## Li2IrOsO6 [R-3]
DFT (LDA) results
remark: doubtful: it includes the strain energy of another functional's geometry
formation energy per atom: -1.74 eV per atom

## Ni2PtCo [C2/m, #12]
EAM (force field) results
frequency of the lowest Γ-point optical mode (negative values denote imaginary frequencies): 108.3 cm⁻¹

## InGa2PBi2 [I-4m2, #119]
DFT (LDA) results
frequency of the lowest Γ-point optical mode (negative values denote imaginary frequencies): 25.13 cm⁻¹

## LuYLa2O6 [P3m1, #156], uniaxially strained by +0.5% along [0001]
HSE06@PBE results
computed smallest valence-to-conduction band gap at the same k-point: 6.095 eV

## AlMn2CrN [P4/mmm, #123]
PET-OMat-S (machine-learned potential) results
cell volume per atom: 11.0 Å^3/atom

## Al3Ga3N5Sb [Cm, #8]
PBE+D4 results
formation energy per atom: -0.57 eV per atom

## RbK3SeTe4 [Imm2, #44], -1.5% equibiaxial strain in (001)
DFT-HSE06 results
computed bandgap: 1.15 eV

## MnCdTe2 [I-42d, #122]
DFT-PBE results
total magnetic moment per atom: 0.00 μB per atom